| compound | system | theory | remark | initial-state shift in Sc 2p core-electron binding energy (ΔCEBE) from its perfect-crystal value, for a single atom 2.8 Å from the defect center [eV] | initial-state shift in Sc 2p core-electron binding energy (ΔCEBE) from its perfect-crystal value, for a single atom 3.0 Å from the defect center [eV] | initial-state shift in Sc 2p core-electron binding energy (ΔCEBE) from its perfect-crystal value, for a single atom 3.7 Å from the defect center [eV] | initial-state shift in Sc 2p core-electron binding energy (ΔCEBE) from its perfect-crystal value, for a single atom 4.5 Å from the defect center [eV] | initial-state shift in Sc 2p core-electron binding energy (ΔCEBE) from its perfect-crystal value, for a single atom 4.8 Å from the defect center [eV] |
|---|---|---|---|---|---|---|---|---|
| bixbyite Sc₂O₃ | nearest-neighbor Zr_Sc–Zr_Sc pair, charge state 0, at the Sc site coordinated by 6 O at 2.08–2.16 Å | r²SCAN | such values missed their lab check, which had only other elements | 0.11 | -0.43 | 0.04 | -0.13 | -0.20 |